CoAgAs4(11-20) surface [R-3m], 4.2 Å film | DFT (PBE) (remark: doubtful) | density of states within about 0.2 eV of the Fermi level 0.407 states/eV per atom
tetragonal tungsten disilicide(001) surface, 7.8 Å film | r2SCAN+SOC | density of states within about 0.2 eV of the Fermi level 0.474 states/eV per atom
MnZn(110) surface [Pm-3m], 12.5 Å film | DFT (PBEsol) | density of states within about 0.2 eV of the Fermi level 0.758 states/eV per atom | spin polarisation near the Fermi level -53.85 % | largest spin moment on one atom 3.346 μB
MnP-type PdSi [Pnma], (001) surface, 12.2 Å film | DFT-LDA | density of states within about 0.2 eV of the Fermi level 0.404 states/eV per atom
PdAu, (11-20) film, about 7 Å thick ({110} on the underlying cubic axes) | r2SCAN meta-GGA (remark: doubtful) | density of states within about 0.2 eV of the Fermi level 0.638 states/eV per atom
TaVC [P3m1] | DFT (PBEsol) | density of states within about 0.2 eV of the Fermi level 0.409 states/eV per atom | mean Fermi velocity 2.517 10⁵ m/s
vanadium diselenide (VSe2) [P-3m1], sheet, 3 layers | PBE+D3(BJ) (remark: not the ground state) | density of states within about 0.2 eV of the Fermi level 0.703 states/eV per atom | spin polarisation near the Fermi level -2.80 % | largest spin moment on one atom 0.390 μB
Si2CGe(100) surface [Pmn2_1], 5.0 Å film | r2SCAN meta-GGA | density of states within about 0.2 eV of the Fermi level 0.412 states/eV per atom
Ru2PtNi [C2/m], (010) surface, 8.1 Å film | PW91 | density of states within about 0.2 eV of the Fermi level 1.690 states/eV per atom
fcc nickel(111) surface, 4.1 Å film | WC | density of states within about 0.2 eV of the Fermi level 1.861 states/eV per atom | spin polarisation near the Fermi level -80.69 % | largest spin moment on one atom 0.750 μB
TiTaAl4(100) surface [P2/m], 18.1 Å film | r2SCAN meta-GGA | density of states within about 0.2 eV of the Fermi level 0.391 states/eV per atom
Co [Fm-3m], (001) surface, 19.4 Å film | DFT (PBE) | density of states within about 0.2 eV of the Fermi level 1.181 states/eV per atom | spin polarisation near the Fermi level -75.39 % | largest spin moment on one atom 1.844 μB
TaInPI [P3m1], sheet, 1 layer | rev-vdW-DF2 | density of states within about 0.2 eV of the Fermi level 0.585 states/eV per atom
WTi3C4(11-20) surface [R-3m], 7.7 Å film | r2SCAN+SOC | density of states within about 0.2 eV of the Fermi level 0.337 states/eV per atom
MoSeTe [Pnma], sheet, 3 layers | DFT-LDA (remark: doubtful) | density of states within about 0.2 eV of the Fermi level 0.230 states/eV per atom
RuCoNiGe6(110) surface [Imm2], 6.6 Å film | rev-vdW-DF2 (remark: doubtful) | density of states within about 0.2 eV of the Fermi level 0.432 states/eV per atom
HfTi2C3(10-10) surface [P-3m1], 10.9 Å film | r2SCAN meta-GGA | density of states within about 0.2 eV of the Fermi level 0.445 states/eV per atom
Mn2ZnAl(110) surface [P4/mmm], 3.9 Å film | DFT (PBEsol) | density of states within about 0.2 eV of the Fermi level 0.916 states/eV per atom | spin polarisation near the Fermi level -55.54 % | largest spin moment on one atom 3.629 μB
TaNbN2 [P-6m2] | DFT (PBE) | density of states within about 0.2 eV of the Fermi level 0.194 states/eV per atom | mean Fermi velocity 4.294 10⁵ m/s | shear modulus (Hill average) 205.1 GPa | Young's modulus (Hill average) 509.0 GPa | elastic constant C11 608.1 GPa | elastic constant C12 214.4 GPa
MoPI [P6_3mc], sheet, 5 layers | DFT-LDA | density of states within about 0.2 eV of the Fermi level 0.336 states/eV per atom
CoCuSi4 [R-3m], (11-20) surface, 7.7 Å film | DFT (PBE) | density of states within about 0.2 eV of the Fermi level 0.323 states/eV per atom
NiAg2Cu3(100) surface [C2/m], 4.0 Å film | r2SCAN meta-GGA | density of states within about 0.2 eV of the Fermi level 0.453 states/eV per atom
Nb2GeS(010) surface [Imm2], 6.9 Å film | DFT (PBEsol) | density of states within about 0.2 eV of the Fermi level 0.496 states/eV per atom
SrNi2Ge2(101) surface [I4/mmm], 3.8 Å film | DFT (PBEsol) | density of states within about 0.2 eV of the Fermi level 0.373 states/eV per atom